First-principles data

Formula & Symmetry & System & Theory & Result \\
\hline
Ir4Zn3Sn intermetallic & I4/mmm & - & SCAN+rVV10 & cell volume per atom 14 Å3/atom \\
Sc2O2Se & P-3m1 & - & hybrid DFT (HSE06) & cell volume per atom 14 Å3/atom \\
ordered AlAs0.75Sb0.25 & R3m & - & hybrid DFT (HSE06) & cell volume per atom 24 Å3/atom \\
P3Cl14Br & I4/m & uniaxial [110] strain of -3%, laterally clamped & hybrid DFT (HSE06) & theoretical bandgap 2.9 eV \\
MnFeCoNi intermetallic & R3m & (0001) plane strained biaxially by +4.5% & MEAM (force field) & E_strained − E_unstrained 38.21 meV/atom; half-trace of the in-plane stress tensor (compression negative) 10.78 GPa \\
strontium vanadium iodide (SrVI4) & P2/m & - & r2SCAN+D3(BJ) & density 4.639 g/cm^3; average nearest-neighbor distance ⟨d_NN⟩ 2.964 angstrom; a 6.876 angstrom; unit cell dimension b 4.336 angstrom; lattice constant c 7.760 angstrom; lattice angle β of the conventional cell 91.22 degrees \\
ordered Ga0.25Al0.75P0.75Sb0.25 & R3m & - & DFT (PBEsol) & second-order elastic constant C13 40.96 GPa; second-order elastic constant C33 145.5 GPa; second-order elastic constant C44 36.76 GPa; ν_H 0.269; Vickers hardness (empirical model) 6.222 GPa; polycrystalline longitudinal sound velocity 6.195 km s⁻¹ \\
C14H14B2N2O12Pt & P-1 & - & HSE06+D3(BJ) & theoretical minimum vertical band gap 3.046 eV \\